Calculated properties

Compound & Symmetry & Case & Theory & Remark & Result \\
\hline
rutile GeO$_2$ & - & Ga dopant on a Ge site neighboring a Ga dopant on a Ge site, ground-state configuration in each charge state & DD-r²SCAN & the supercell may bias an open shell's anisotropy; not checked against measurements & strain derivative of the defect formation energy, dE_f/dε, for biaxial tension in the (001) plane, q = -1, E$_F$ at the VBM -126 meV/%; dE^f/dε under [100] uniaxial tension, charge state -1, E$_F$ = E$_V$ -33 meV/% \\
wurtzite AlN & - & Cr dopant on an Al site, net magnetization 1 μB (q = +2), 2 μB (q = +1) & DFT-HSE06 & such barriers missed their lab check, and real ones can be far lower & E$_b$,p (classical, CC diagram, q = +1 before capture) 0.12 eV; Marcus barrier for hole capture in charge state +1 0.12 eV \\
Mo(CH3C(CH2)(CH3)N)((CH3)3CN) adsorbed on Mo/Si-terminated tetragonal MoSi2(110) & - & - & rev-vdW-DF2 & - & net QTAIM charge on the adsorbate -1.42 e; Δφ on adsorption at 1.61 nm² per adsorbate -0.67 eV; harmonic ν$_{max}$ of the adsorbate 3006 cm-1 \\
aqueous-phase hydrolysis of the Ga-N linkage by water in the Ga(OH)F(H$_2$O)-NHGa(OH)$_2$(H$_2$O) cluster representing GaN & - & 3 extra explicit H2O, pure water, hydrolysis reaction & ωB97M-V/SMD//B3LYP-D4 & this method missed its lab check; the change with temperature is unreliable; the metal has fewer neighbors than in many solids, so may react far more easily than its film; the metal may hold too few waters; ωB97M-V's barriers on metals are below measured ones; forms with a further bridge, which can be much lower, were left out & Gibbs energy of activation at 80 °C taken as the largest increase from the reactants or any preceding minimum 61.7 kJ/mol; log10 of the Eyring rate constant per bond (s⁻¹) in pure water at 80 °C 3.7; Gibbs energy of activation at 160 °C taken as the largest increase from the reactants or any preceding minimum 77.5 kJ/mol; log10 of the Eyring rate constant per bond (s⁻¹) in pure water at 160 °C 3.6 \\
Rh & Fm-3m & free-standing 2.96 nm thick (110) film, 22 atomic layers & RPBE on rescaled r²SCAN geometries & not checked against measurements & E − E$_{bulk}$ per atom at 0 K 0.126 eV per atom; effective surface energy γ$_{eff}$ at 0 K (excess energy per nominal area) 2.11 J/m2 \\
sinoite (Si$_2$N$_2$O) & - & C dopant on a N site neighboring a P dopant on a Si site, charge +1, spin 1/2, about C1 symmetry, nucleus: Si with 1 O at 1.69 Å and 3 N at 1.71 Å, 4.29 Å from the atom with the most spin & DFT-HSE06 & the isotropic part lacks core polarization & A$_{iso}$(²⁹Si) -4.03 MHz; b(²⁹Si) (A∥ = a + 2b) -0.75 MHz \\
gas-phase oxidative addition Ru(Me-amd)2(CO) + CH4 → RuH(Me-amd)2(CH3)(CO) & - & Me-amd: N,N'-dimethylacetamidinate & PW6B95-D3(BJ)//ωB97X-D3(BJ) & the same calculation in ωB97M-V missed its lab check on activation energies; one step's saddle wasn't found in DFT & H(TS) − ΣH(isolated starting reactants) at 298 K for step 2 of 2 on the singlet path 121.5 kJ/mol \\
monoclinic HfO2 & P21/c & Si on Hf's site next to W on Hf's site, net spin 2 μB at charge 0 and 1 μB at charge -1, in a metastable form at charge -1 & DD-r²SCAN & - & mass-weighted atomic displacement between the relaxed 0 and -1 charge states 3.61 amu^½ Å; maximum displacement of any atom between the q = 0 and q = -1 geometries 0.19 Å \\